Computed values

According to r2SCAN + harmonic transition-state theory, the oxygen monovacancy in the near-interface region of nitrogen-incorporated SiO2 on the 4H-SiC polar faces (2.3 Å into the amorphous SiO2 from interface 1, the Si face, (0001), of 4H-SiC against nitrided SiO2, total charge 0, reaction: among the atoms of Si-Si + HF, a step that breaks Si-Si and F-H and forms Si-H, Si-H and Si-F) (remark: one path at one site in one model; a more direct path may be much lower; only H's modes are counted, with one too many at the saddle; no tunnelling; not checked against measurements) has a factor by which the forward reaction is faster with hydrogen than with deuterium at 125 °C of 1.9, a factor by which the forward reaction is faster with hydrogen than with deuterium at 400 °C of 1.5, a k_r,H/k_r,D at 125 °C of 1.4 and a k_r,H/k_r,D at 400 °C of 1.2.